{"formula": "chalcopyrite magnesium germanium diarsenide", "case": "carriers: electrons", "xc": "HSE06 with spin-orbit coupling where it matters, at 300 K", "electron density-of-states effective mass (HSE06) [mₑ]": 0.11}